DFT results

CoAg2Cu in R3m, uniaxial strain ε = -1% along [0001]; DFT-LDA; volume 13.4 Å³ per atom